Calculated properties

Q: What does transition-state theory on r2SCAN+rVV10 give for the reaction Mo(NtBu)2(NMe2)2 → Mo(NtBu)(NMe2)2* + NtBu* (Mo(NtBu)2(NMe2)2 = bis(tert-butylimido)bis(dimethylamido)molybdenum) at a full inhibitor layer of pyridine (bound by pyridine → C5H4N* + ½ H2; 4.7 per nm²), less one molecule per cell, on pristine W(110) (1.48 nm² cell, gas at 10 Pa) (remark: not checked against measurements; from a constrained structure, not a true saddle; the final products' energy is unknown; the inhibitors move aside, over an unknown barrier; with estimated vibrations)?
A: The log10 of the net rate per site in s⁻¹ at 150 °C, ignoring competing reactions is -53.2, the log10 of the net rate per site in s⁻¹ at 250 °C, ignoring competing reactions is -44.3 and the log10 of the net rate per site in s⁻¹ at 350 °C, ignoring competing reactions is -38.3.

Task: estimate the transition-state theory on rev-vdW-DF2//r2SCAN+rVV10 result for the reaction Ti(NMe2)4 → Ti(NMe2)3* + NMe2* (Ti(NMe2)4 = tetrakis(dimethylamido)titanium) at a full inhibitor layer of butanethiol (bound by BuSH → C4H9S* + ½ H2; 5.7 per nm²) on pristine Ru(0001) (1.57 nm² cell, gas at 10 Pa) (remark: not checked against measurements; a surface atom is drawn up, over an unknown barrier; from a constrained structure, not a true saddle; the final products' energy is unknown; the top may be a constrained point on the way into the layer; with estimated vibrations).
Answer: log10 of the net rate per site in s⁻¹ at 150 °C, ignoring competing reactions -89.6, log10 of the net rate per site in s⁻¹ at 250 °C, ignoring competing reactions -73.8 and log10 of the net rate per site in s⁻¹ at 350 °C, ignoring competing reactions -63.0

Q: What does rev-vdW-DF2 give for the reaction MoO2Br2* + H* → MoO2Br* + HBr* on Mo/N-terminated β-Mo2N(001) (remark: this method puts whole depositions too far uphill)?
A: The reaction energy relative to isolated adsorbed species, without coadsorbate interactions is 2.31 eV.

Task: estimate the HSE06//r2SCAN+rVV10 result for a rearranged form of amorphous Si3N4 with F and NH, after replacing 0.9 N per nm² by 3 F each (1.16 nm² cell) (remark: one patch of a glass that a learned potential made).
Answer: ΔE_vac vs. the unmodified surface (referenced to the potential deep in the slab) 0.27 eV

Task: estimate the transition-state theory on r2SCAN+rVV10 result for the reaction [C6H4N3]* + HfCp(NMe2)3 → NMe2* + [C6H4N3]Hf(C5H5)(NMe2)2 (HfCp(NMe2)3 = (cyclopentadienyl)tris(dimethylamido)hafnium) at a full inhibitor layer of benzotriazole (bound by benzotriazole + OH* → C6H4N3* + H2O; 2.1 per nm²), less one molecule per cell, on amorphous SiO2 with 4.1 OH per nm² (1.45 nm² cell, gas at 10 Pa) (remark: not checked against measurements; an unconfirmed saddle; one patch of a glass that a learned potential made; the reference layer relaxed to a lower form; the slab has a lower form; with estimated vibrations).
Answer: log10 of the frequency factor for reaction of the adsorbed molecule in s⁻¹ at 250 °C 10.2 and log10 of the rate constant from the adsorbed state in s⁻¹ at 250 °C 2.6

Task: estimate the r²SCAN result for wurtzite AlN with 12.5% Zn and 4.17% W on the cation sublattice (stress-free, one quasi-random Al40Zn6W2N48 cell) (remark: the same calculation in r2SCAN+rVV10 missed its lab check).
Answer: kt2 (electromechanical coupling) 6.5 %

Q: What does r²SCAN give for an O atom (bonded to 3 In and 1 Zn; 3.58 Å from the defect) at interstitial H (charge -1; as a hydroxyl; nearest metals In at 2.4 Å, In at 2.7 Å, In at 2.7 Å, In at 2.7 Å and In at 2.8 Å) in indium zinc oxide (amorphous, 5 In per 1 Zn) (remark: not checked against measurements; a learned potential made the glass; it may ionize in a larger cell; metals trap two of the electrons, and in HSE06 such forms are almost never as stable as charge +1; without the cell's charged background, about 0.2 eV higher per unit of positive charge; with the core hole its sign may differ)?
A: The initial-state O 1s core-level binding energy shift relative to the O average in the defect-free film is 0.20 eV and the initial-state O 1s core-level binding energy shift relative to the same atom in the defect-free structure is 0.06 eV.

Task: estimate the HISS + transition-state theory with r2SCAN prefactors result for interstitial hydrogen in amorphous indium gallium zinc oxide (In:Ga:Zn = 1:3:2) (168-atom sample no. 6) (remark: a learned potential made the glass; the activation energy is too high, to judge by measurements).
Answer: log10 of the defect diffusion coefficient in cm²/s for charge state +1 at 100 °C -16.5, log10 of the defect diffusion coefficient in cm²/s for charge state +1 at 200 °C -13.1, log10 of the defect diffusion coefficient in cm²/s for charge state +1 at 300 °C -11.0 and log10 of the defect diffusion coefficient in cm²/s for charge state +1 at 400 °C -9.6

Task: estimate the ωB97M-V/SMD//B3LYP-D4 result for the aqueous cleavage of the Si-O bond of Si(CH3)-O at a corner of the cage Si4O6, whose other corners bear H (a cluster model of a low-k organosilicate) by acid hydrolysis with H3O⁺ (3 further explicit waters, etchant at 1 mol/L, direct path with no adduct) (remark: this method missed its lab check; probably too high, as the hydronium must stay beside the bond).
Answer: gas-phase electronic term ΔE‡_gas of the Gibbs energy of activation at 25 °C -9.3 kJ mol⁻¹, continuum solvation term of the activation Gibbs energy ΔG‡ at 25 °C 36.7 kJ mol⁻¹, ZPE part of the Gibbs barrier (25 °C) -0.5 kJ mol⁻¹, ΔH_therm contribution to ΔG‡(25 °C) -0.1 kJ mol⁻¹ and entropic contribution (−TΔS‡) to the Gibbs free energy of activation at 25 °C 52.1 kJ mol⁻¹

Task: estimate the LDA result for ZrO₂ (Pca2₁) doped with Si at 6.25% of the cation sublattice (clamped to the polar phase's (111) plane at 0% biaxial strain, in its own lowest orientation, one quasi-random Zr30Si2O64 cell) (remark: not checked against measurements).
Answer: shortest lattice parameter of the pseudocubic cell 5.004 Å, second-longest pseudocubic lattice parameter 5.004 Å and longest pseudocubic lattice parameter 5.225 Å

Q: What does harmonic transition-state theory on optB88-vdW//rev-vdW-DF2 give for the dissociation of adsorbed MoOBr₄ into adsorbed MoOBr₃ and Br on Mo(111) (remark: the same calculation in rev-vdW-DF2 missed its lab check on barriers; no saddle, as the path falls straight to the products; a reactant or product has no intact minimum; further bonds break past the saddle)?
A: The log10 of the reverse rate constant in s⁻¹ at 300 °C, per site at unit coverages is 9.0.

Task: estimate the PBEsol result for Rh(111) with 25% of its top-layer atoms replaced by Mn (remark: the added element's arrangement is assumed).
Answer: Mn d-band center relative to EF, topmost layer -0.49 eV and Rh d-band center relative to EF, topmost layer -1.79 eV

Task: estimate the r2SCAN+rVV10//rev-vdW-DF2 result for the reaction HCl* → Cl* + H* on Co(0001) (remark: the same calculation in rev-vdW-DF2 missed its lab check; the path may rise further; only an estimate, as no saddle converged).
Answer: barrier height from the adsorbed reactant to the transition state 0.11 eV and transition-state energy relative to the gas-phase reactant -0.18 eV

Q: What does rev-vdW-DF2//r2SCAN+rVV10 give for the reaction HfCp(NMe2)3 → C11H22HfN3* + H* (by C-H scission; HfCp(NMe2)3 = (cyclopentadienyl)tris(dimethylamido)hafnium) on pristine Cu(111) (0.88 nm² cell) (remark: r2SCAN+rVV10 missed its lab check on barriers)?
A: The ETS − E(separated reactants) is -0.34 eV.

Q: What does HISS give for N_O in amorphous Ga-Zn oxide (Ga:Zn = 1:2) (at an O site originally bonded to Ga at 1.89 Å, Zn at 1.96 Å, Zn at 2.01 Å, Zn at 2.02 Å) (remark: a learned potential made the glass; not checked against measurements, and a related check on crystals missed; a single hole may be bound too weakly; one site in one model)?
A: The donor level (0/+) below Ec is 1.17 eV, the acceptor level (-/0) below Ec is 1.26 eV, the donor level (0/+) above Ev is 2.54 eV and the acceptor level (-/0) above Ev is 2.45 eV.

Task: estimate the r²SCAN result for a freestanding 1.22 nm (100) film of PtAl in P2₁3, #198 (10 atomic layers, both faces Al/Pt-terminated and cut 0.92 Å above the next Al/Pt layer, 300 K, current along the more conductive in-plane <100> axis, by projection on atomic spheres).
Answer: ballistic conductance projected onto layer 1 from the top (Al + Pt), normalized to the total 12.0 %, ballistic conductance projected onto layer 2 from the top (Al + Pt), normalized to the total 11.9 %, ballistic conductance projected onto layer 3 from the top (Al + Pt), normalized to the total 7.3 %, ballistic conductance projected onto layer 4 from the top (Al + Pt), normalized to the total 8.6 %, ballistic conductance projected onto layer 5 from the top (Al + Pt), normalized to the total 7.2 % and ballistic conductance projected onto layer 6 from the top (Al + Pt), normalized to the total 8.3 %

Task: estimate the r2SCAN+rVV10 result for the reaction O-H* + HfCp(OMe)3 → O-Hf(OMe)3* + CpH (HfCp(OMe)3 = (cyclopentadienyl)trimethoxohafnium) on amorphous Ta2O5 with 4.7 OH per nm² (1.27 nm² cell) (remark: this method missed its lab check on barriers; includes a rearrangement of the surface; one patch of a glass that a learned potential made; the slab has a lower form).
Answer: transition-state energy relative to the adsorbed state 1.12 eV

Q: What does optB88-vdW//r2SCAN+rVV10 give for the reaction AlMe3 → AlMe2* + Me* (AlMe3 = trimethylaluminium) on amorphous HfO₂ with 6.7 OH/nm² (1.19 nm² cell) (remark: r2SCAN+rVV10 missed its lab check on barriers; one patch of a glass that a learned potential made)?
A: The transition-state energy relative to the adsorbed state is 0.61 eV and the ETS − E(separated reactants) is -0.98 eV.

Task: estimate the transition-state theory on ωB97M(2)//PBE0-D3(BJ) result for the gas-phase reaction Hf(NHtBu)(NMe2)3 → Hf(NH2)(NMe2)3 + Me2C=CH2 (remark: not checked against measurements).
Answer: lg(k∞/s⁻¹) at T = 200 °C -19.4, lg(k∞/s⁻¹) at T = 300 °C -13.7 and lg(k∞/s⁻¹) at T = 400 °C -9.7

Task: estimate the harmonic transition-state theory on rev-vdW-DF2 result for cyclo[CH(SiH₂)CHCHCHCH]* ⟶ cyclo[CH(SiH)CHCHCHCH]* + H* on CoSi₂(111) with Si termination (remark: this method missed its lab check on barriers).
Answer: log10 of the forward rate coefficient in s⁻¹ at 200 °C 11.6, log10 of the forward rate coefficient in s⁻¹ at 300 °C 12.0, log10 of the forward rate coefficient in s⁻¹ at 400 °C 12.3 and log10 of the reverse rate constant in s⁻¹ at 300 °C, per site at unit coverages 7.5

Q: What does CCSD(T)//PBE0-D3(BJ) give for the gas-phase reaction ZrCl3(OMe) → ZrCl3 + OMe (remark: not checked against measurements)?
A: The BDE_298 is 490.5 kJ mol⁻¹.

Task: estimate the LDA result for perovskite SrZrO3 ((110) film at -2% biaxial strain, space group Pnma) (remark: not checked against measurements).
Answer: strain energy with respect to the stress-free structure 38.7 meV per formula unit and avg. in-plane stress (tensile +, compressive −) -5.6 GPa

Q: What does PBEsol at r2SCAN's lattice give for the complex formed by As-site C and the H interstitial (C_As–Hᵢ) in zinc-blende gallium arsenide (charge 0, C3v symmetry)?
A: The bond length r(C–H) at the defect centre (64-site cell, one-point Brillouin-zone sampling) is 1.121 Å.

Task: estimate the PBE0-D3(BJ)/SMD//B3LYP-D4 result for the aqueous reaction with reactants H₂O₂ and Ge(OH)₃(GeH₃) and products H₂O and Ge(OH)₃(OGeH₃) (undissociated molecules at 1 mol/L in pure water, no explicit solvent) (remark: checked against only a few measurements).
Answer: ΔG_rxn at 25 °C -348.6 kJ mol⁻¹

Q: What does LAK + Boltzmann transport with a constant relaxation time give for HfOsP in P-62m (r2SCAN structure) (remark: the same calculation in r2SCAN missed its lab check on Hall coefficients for a constant mean free path; a component's sign depends on the scattering that is assumed; so anisotropic that a polycrystal's value can lie far from the mean)?
A: The ordinary Hall coefficient R0 at 295 K in a weak field parallel to a (negative for electron-like carriers) is -0.317 ×10⁻¹⁰ m³/C, the weak-field ordinary Hall constant at 295 K for a c-axis field (positive if hole-like) is 15.0 ×10⁻¹⁰ m³/C and the directional mean of the ordinary Hall coefficient for ωcτ ≪ 1 at 295 K (RH < 0 for electrons) is 4.80 ×10⁻¹⁰ m³/C.

Task: estimate the LAK on r2SCAN geometries result for an O atom (bonded to 4 Zn at 1.94 to 1.97 Å) in amorphous In-Ga-Zn oxide (In:Ga:Zn = 2:1:3) (defect-free, quenched sample 1) (remark: such values missed their lab check; a learned potential made the glass).
Answer: nuclear quadrupole coupling constant C_Q of ¹⁷O -1.62 MHz

Task: estimate the ωB97M-V//ωB97X-D3(BJ) result for gaseous Al2Cl6 (name: aluminium trichloride dimer).
Answer: Cl 3p character of the added electron's orbital after structural rearrangement of the anion 44 %, Al 3p character of the added electron's orbital after structural rearrangement of the anion 24 %, Al 3s character of the added electron's orbital after structural rearrangement of the anion 19 %, weight of the added electron's orbital outside the occupied free-atom shells after rearrangement of the anion 12 % and √⟨r²⟩ for the orbital holding the added electron in the rearranged anion 2.2 Å

Q: What does r²SCAN give for V_O defect in a stack of a-SiO₂ sandwiched between TiN(001) electrodes, with added O at an areal density of 1.7 nm⁻² (2.0 Å from the electrode's outer plane at interface 1, at a site bonded to 2 Si + 1 Ti, 8.6×10¹³ per cm²) (remark: one site in one model)?
A: The electrons donated by the defect to the electrode (Bader) is 0.04 and the shortest Si-Si distance across the vacancy is 2.57 Å.

Task: estimate the HSE06 result for substitutional N at the O site in a-InGaZnO with In:Ga:Zn = 4:1:1 (at an O site originally bonded to In at 2.11 Å, In at 2.11 Å, In at 2.11 Å, Fermi level at the conduction band minimum, against ½N2 and ½O2) (remark: a learned potential made the glass; not checked against measurements, and a related check on crystals missed; one site in one model; may include the glass's own relaxation).
Answer: formation energy in charge state +1 5.87 eV and formation energy in charge state -1 4.08 eV

Q: What does transition-state theory with Eckart tunneling on ωB97M-V//ωB97X-D3(BJ) give for the gas-phase ligand exchange PtF6 + AlCl3 → PtClF5 + AlCl2F (remark: not checked against measurements; in ωB97M-V at 300 °C it's limited by collisions, so only an upper bound; overstated, as the saddle lies below the reactants; the pair may be trapped as a complex; strong spin-orbit coupling is left out)?
A: The log10 of the bimolecular rate constant in cm³/(molecule·s) at 100 °C (high-pressure limit) is -9.6, the log10 of the bimolecular rate constant in cm³/(molecule·s) at 200 °C (high-pressure limit) is -9.6, the log10 of the bimolecular rate constant in cm³/(molecule·s) at 300 °C (high-pressure limit) is -9.5 and the log10 of the bimolecular rate constant in cm³/(molecule·s) at 400 °C (high-pressure limit) is -9.5.

Task: estimate the HSE06 result for Ni5Ga3 in Cmmm (with the a axis shorter than b) (remark: not checked against measurements; this method has a lower state, which isn't used).
Answer: ρ₀λ product along a (constant mean free path approximation) 10.5 ×10⁻¹⁶ Ω m², resistivity–mean free path product for transport along b, constant-λ approximation 16.2 ×10⁻¹⁶ Ω m², ρ₀λ product along c (constant mean free path approximation) 13.5 ×10⁻¹⁶ Ω m² and orientation-averaged ρ₀λ figure of merit in the constant-mean-free-path approximation 13.0 ×10⁻¹⁶ Ω m²

Q: What does HSE06 on r2SCAN geometries give for an O atom (bonded to 3 In and 1 Ga; 3.29 Å from the defect) at interstitial H (charge -1; as H on metal; nearest metals In at 1.9 Å, In at 1.9 Å, Zn at 2.7 Å, In at 3.2 Å and In at 3.3 Å) in amorphous indium gallium zinc oxide with an atomic ratio of In:Ga:Zn = 3:2:1 (remark: such values missed their lab check; a learned potential made the glass; usually not the lowest form at this charge)?
A: The nuclear quadrupole coupling constant C_Q of ¹⁷O is -2.76 MHz.